{"formula": "reaction NiCl2(g) + HCOOH(g) → Ni(s) + CO2(g) + 2 HCl(g)", "xc": "ωB97M-V with measured sublimation enthalpies", "remark": "this method missed its lab check", "enthalpy change of the reaction at 298 K [eV]": -1.32}